Calculated properties

Sr4RhAu (P4/mmm) by r2SCAN meta-GGA -> strontium electric field gradient (V_zz) 1.22 ×10²¹ V/m², asymmetry parameter of the electric field gradient at Sr 0.99, magnitude of the Sr quadrupole coupling constant 9.01 MHz, highest ν_NQR(Sr) 1.37 MHz, rhodium electric field gradient (V_zz) -0.65 ×10²¹ V/m², asymmetry parameter of the electric field gradient at Rh 0.00